## Sn₃S₄Te₂ [P3m1, No. 156]
r²SCAN results
calculated band gap: 0.00 eV

## pyrochlore Sc₂Si₂O₇
HSE06 results
calculated band gap: 5.67 eV

## Lu₅CuSe₆S₂ [R3m, No. 160]
BLYP results
CBM effective mass: 0.48 m_e

## NbCr₂InB₄ [Pmmm, No. 47]
r²SCAN results
ΔEf: -0.31 eV atom⁻¹

## FeRu₇ [Fm3̄m, No. 225], lattice fixed to that of TiRu₇
SOGGA results
magnetic moment: 0.20 μ_B/atom

## BaSrCa₂P₂O [I4mm, No. 107]
MACE-MPA-0+D3(BJ) (machine-learned potential) results
min. optical phonon freq. at Γ (imag. as negative): 78.35 cm-1

## LaPtPdIn₂ [P4/nmm, No. 129]
r²SCAN results
remark: doubtful: it relaxed to a cell whose proportions differ from the given one's by over 8%
density of states within about 0.2 eV of the Fermi energy: 0.699 states/eV per atom

## Ta₂Co₃Al₃ [P4mm, No. 99]
LDA results
density of states within about 0.2 eV of the Fermi energy: 0.682 states/eV per atom

## Sr₂CN₂H₂ [P3̄m1, No. 164]
AM05 results
volume: 16.9 Å³/atom

## Sc₂MnAgC [P4/mmm, No. 123]
r²SCAN results
remark: not the ground state; doubtful
volume: 16.4 Å³/atom

## C₂₆H₂₆S₂ [P1̄, No. 2], at 2 GPa
r²SCAN+D3(BJ) results
maximum first-shell C–neighbour separation r_max: 1.494 Å
relative change in volume ΔV/V0: -11.47 %

## CsVCl₆ [F4̄3m, No. 216]
HISS results
remark: doubtful
mh* (harmonic average over directions): 2.728 m_e